Sn$_{4}$In$_{3}$AgBa$_{2}$ (space group #115) was studied in r²SCAN, where its states at the Fermi level equals 0.32 per eV per atom.

Within r²SCAN, Ni$_{2}$PuSrP$_{2}$ (space group #164) is found to have a net magnetic moment of 0.79 μB/atom.

Within r²SCAN, IrLi$_{7}$O$_{6}$ (space group #146) is found to have a mean Bader basin volume (Li) of 2.9 Å³, a mean Bader basin volume (Ir) of 11.5 Å³ and a mean Bader basin volume (O) of 15.5 Å³.

ScYSi$_{2}$ (space group #38) was studied in r²SCAN, where its permittivity at 633 nm (ε1) equals 6.9 and its permittivity at 633 nm (ε2) equals 14.

AlAs$_{3}$O$_{9}$ (space group #9) was studied in r²SCAN, where its electrons per atom (filled shells, O 2p) equals 5.0 and its band centre from the valence band top (filled shells, O 2p) equals -2.58 eV.

Al$_{2}$NiO$_{4}$ (space group #8) was studied in r2SCAN+U, where its electron density of states mass equals 6.9 m_e, its effective density of conduction states at 300 K equals 4.5e+20 per cm³, its distance to the next conduction band of its spin equals 0.07 eV, its hole density of states mass equals 13 m_e, its effective density of valence states at 300 K equals 1.1e+21 per cm³ and its distance to the next valence band of its spin equals 0.21 eV.

Ba$_{6}$Ge$_{2}$NH (space group #14) was studied in r2SCAN+rVV10, where its hole mass (along a) equals 0.69 m_e, its hole mass (normal to the ab plane) equals 0.95 m_e and its hole mass (along b) equals 1.1 m_e.

ZrSb (space group #194) was studied in r2SCAN+rVV10, where its plasma frequency equals 3.30 eV, its rms Fermi velocity equals 3.98 ×10⁵ m/s, its resistivity times mean free path equals 18.8 ×10⁻¹⁶ Ω m², its lowest plasma frequency equals 2.69 eV, its highest plasma frequency equals 4.27 eV and its resistivity times mean free path along best axis equals 12.0 ×10⁻¹⁶ Ω m².

Within r2SCAN+U, Cr$_{4}$OF$_{11}$ (space group #1) is found to have a site moments (O) of -0.38 μB.

K4CeDy3S8 (space group R-3m) was studied in r2SCAN+rVV10 shifted to the HSE06 gap, where its refractive index at long wavelengths equals 2.01, its electronic permittivity equals 4.04, its refractive index at 589 nm equals 2.06, its birefringence at long wavelengths equals 0.088, its birefringence at 589 nm equals 0.102 and its Abbe number equals 26.

Sc2Ni3Ge (space group R-3m) was studied in r²SCAN, where its permittivity at 633 nm (ε1) equals -3.5 and its permittivity at 633 nm (ε2) equals 16.

TbMoO₄Br (space group P-1, #2) was studied in r²SCAN, where its electrons per atom (filled shells, Br 4p) equals 5.4 and its band centre from the valence band top (filled shells, Br 4p) equals -1.40 eV.

Within r²SCAN, Ag$_{4}$MgY$_{5}$ (space group #123) is found to have a bulk modulus of 63 GPa.

Within r²SCAN, RhCa$_{2}$SrBa (space group #123) is found to have a volume of 39.8 Å³/atom.

C$_{13}$H$_{12}$F$_{2}$N$_{2}$O$_{4}$ (space group #7) was studied in r2SCAN+rVV10, where its distance to the next valence band equals 0.00 eV.

Within r²SCAN, Ti8CN4 (space group R-3m) is found to have an interband ε2 (3 eV) of 12 and an interband ε2 (5 eV) of 7.8.

AuYCaTe$_{3}$ (space group #62) was studied in r2SCAN+rVV10, where its electron mass (along b) equals 0.29 m_e, its electron mass (along a) equals 0.77 m_e and its electron mass (along c) equals 1.1 m_e.

GaCu$_{3}$ (space group #194) was studied in r²SCAN, where its volume equals 12.1 Å³/atom.

Within r2SCAN+U, Li$_{3}$FeVP$_{2}$O$_{8}$F$_{2}$ (space group #2) is found to have a theoretical band gap of 1.00 eV.

Within r²SCAN, Y3Ge2Se (space group Immm) is found to have a nearest neighbours (Y–Ge) of 2.90 Å and a nearest neighbours (Y–Se) of 2.92 Å.

PtAgCsF$_{6}$ (space group #149) was studied in r²SCAN, where its electrons per atom (filled shells, Cs 5p) equals 6.0, its band centre from the valence band top (filled shells, Cs 5p) equals -6.15 eV, its electrons per atom (filled shells, Ag 4d) equals 9.9, its band centre from the valence band top (filled shells, Ag 4d) equals -0.58 eV, its electrons per atom (filled shells, Pt 5d) equals 7.4 and its band centre from the valence band top (filled shells, Pt 5d) equals -3.56 eV.

Ru$_{2}$VMg (space group #123) was studied in r²SCAN, where its unscreened plasma energy of free electrons equals 5.12 eV, its least unscreened plasma energy over polarisations equals 3.67 eV, its lowest plasmon equals 13.61 eV, its sunlight absorbed by an opaque piece equals 39 %, its daylight through a 10 nm film equals 13 % and its width of hyperbolic range equals 0.00 eV.

AgCeKSe$_{3}$ (space group #11) was studied in r2SCAN+rVV10 shifted to the HSE06 gap, where its refractive index at 589 nm (at 37° from a) equals 2.69, its refractive index at 589 nm (at 52° from c) equals 3.22 and its refractive index at 589 nm (along b) equals 3.25.

ZnRhBa$_{2}$ (space group #11) was studied in r²SCAN, where its resistivity times mean free path along worst axis equals 42.4 ×10⁻¹⁶ Ω m².